Formula, System, Theory, Remark, ΔE_ZPE at the TS (vs. free gas + empty glass) [eV]
Hf2Si2O5N2 glass, "reaction Si-O + H2 → Si-H + H-O of one molecule with one Si-O bond, at one 1.66 Å bond picked as typical, with the attacked Si bonded to 2 O and 2 N, and the leaving O to 1 Si and 2 Hf at angles of 92° and 97° to the bond", r²SCAN+rVV10, a learned potential made the glass; other bonds change too; the highest of 2 saddles, 0.17